DFT results

low-density non-crystalline InGaZnO₄ (mass density 4.75 g/cm³), Zn atom (bonded to 4 O; 3.27 Å from the defect) at an O vacancy (charge +2; the missing O was bonded to 1 In and 2 Ga; nearest metals In at 2.5 Å, Ga at 2.6 Å, Ga at 2.8 Å, Zn at 3.3 Å and Zn at 3.3 Å) by HSE06 on r2SCAN geometries (remark: such values missed their lab check; a learned potential made the glass) -> quadrupole coupling C_Q of ⁶⁷Zn 25.4 MHz
dicobalt hexacarbonyl tert-butylacetylene adsorbed on a free monolayer of MoS2, molecularly adsorbed at 0.72 per nm² by ωB97M-V//r2SCAN+rVV10 (remark: not checked against measurements) -> adsorption energy (negative if bound) -0.93 eV
Si [No. 227], brittle cleavage on a (111) plane containing an interstitial nitrogen layer, 1.95 N atoms/nm² (1 per 4 primitive surface cells), charge-neutral supercell, cleaved between atomic layers 2.36 Å apart by r²SCAN -> rigid separation energy (at a rigid opening of 0.25 Å) 0.316 J/m², rigid separation energy (at a rigid opening of 0.45 Å) 0.781 J/m², rigid separation energy (at a rigid opening of 0.65 Å) 1.262 J/m², rigid separation energy (at a rigid opening of 0.9 Å) 1.793 J/m², rigid separation energy (at a rigid opening of 1.4 Å) 2.561 J/m², rigid separation energy (at a rigid opening of 2.2 Å) 3.013 J/m²
the gas-phase reaction AsH2(NEtMe) → AsH2(NHMe) + C2H4 by PBE0-D3(BJ) (remark: not checked against measurements) -> reaction enthalpy at 298 K 90.8 kJ/mol, reaction entropy at 298 K and 1 bar 162 J/(mol K)
Al₃Ti [No. 139], interstitial titanium, Strukturbericht D0_22 by r2SCAN + dilute-defect thermodynamics (remark: not checked against measurements; a host atom left its site as it relaxed; may not be converged with the cell's size) -> effective formation energy at low temperature (stoichiometric crystal) 4.21 eV
the gas-phase dissociative ionization e⁻ + RuCpEt → RuEt + Cp⁺ + 2 e⁻ by r2SCAN-D4//ωB97X-D3(BJ) (remark: not checked against measurements; a species has a lower, rearranged form) -> thermochemical threshold energy at 0 K 12.30 eV
aqueous cleavage of the Si-N bond of SiCl(OH)2-NHSiH3 (a cluster model of nitride with leftover Cl) by water (helped by H3PO4), 1 M etchant, 3 more waters treated explicitly, associative channel by PBE0-D3(BJ)/SMD//B3LYP-D4 (remark: this method missed its lab check) -> Gibbs energy of the product complex relative to the separated reactants (25 °C) -31.7 kJ/mol
bare copper(100), MoOCl4 adsorbed, simulation cell cross-section 1.01 nm² by r2SCAN+rVV10 (remark: a structure isn't fully relaxed) -> molecular adsorption energy (negative if bound) -3.66 eV
β-N₄Si₃ [No. 176], silicon-on-nitrogen antisite defect adjacent to an interstitial hydrogen atom, charge -1, spin 1/2, on the N site with 3 Si at a mean 1.74 Å, about C1 symmetry, nucleus: Si with 3 N at 1.71 to 1.79 Å and 1 Si at 2.14 Å, 2.14 Å from the atom with the most spin by DD-PBE0 on HSE06 geometries (remark: this charge is never the stable one; the isotropic part lacks core polarization) -> isotropic ²⁹Si hyperfine coupling a 23.6 MHz, axial ²⁹Si hyperfine coupling b (A∥ = a + 2b) -2.33 MHz
AlMe2Cl adsorbed on fluorinated wurtzite ZnO(0001), with 5.6 bridging F per nm², coverage 0.92 per nm², reacted: split into AlC2H6 (on F and Zn) and Cl (on Zn), 1 Al-Cl bond opened by r2SCAN+rVV10 (remark: not checked against measurements; the slab has an unscreened polarization field; counts from the monomer, though the vapour can be largely dimers; other products may be lower) -> reactive adsorption energy from the gas (negative if exothermic) -3.56 eV
Si at the Σ5 (310)[001] symmetric tilt grain boundary of Rh (fcc), substitutional at Rh site, 1.09 solute atoms/nm² by LAK + Landauer transport (remark: the same calculation in r2SCAN missed its lab check on pure metals' clean boundaries; may not be converged) -> specific resistance added to the clean boundary's 0.018 fΩ m², specific resistance 0.521 fΩ m², mean electron reflection probability 55.4 %, Landauer conductance per area 1.063 ×10¹⁵ S/m²
the gas-phase dissociative ionization e⁻ + S(OH)(OiPr) → S(OiPr)⁺ + OH + 2 e⁻ by r2SCAN-D4//ωB97X-D3(BJ) (remark: not checked against measurements) -> thermochemical threshold energy at 0 K 11.22 eV